DFT results

compound; symmetry; functional; remark; heat of formation [eV atom⁻¹]
Ba₄Cu₃Au; P6̄m2; PET-OMAD-S (machine-learned potential); -; -0.13
RbMgBiBr₆; P312; LAK; -; -1.54
Pb2Sn4Te3Se3; C2/m; r²SCAN; -; -0.40
ordered Cd₀.₄Zn₀.₆S₀.₆Te₀.₄; R3m; PBEsol; -; -0.52
CaAuP; P6₃/mmc; HSE06; doubtful: it includes the strain energy of another functional's geometry; -0.93
Nb₂IrAl₃; P6₃/mmc; LDA; -; -0.63
ordered Rb₁.₅K₀.₅O; P4̄m2; HSE06; -; -0.90
Ca₂FeO₃; Immm; optB86b-vdW; doubtful: it includes the strain energy of another functional's geometry; -2.55